DFT (LDA) run on Ba2 Cu1 Li1 P2 [P-6m2] finished: calculated smallest direct gap = 0.569 eV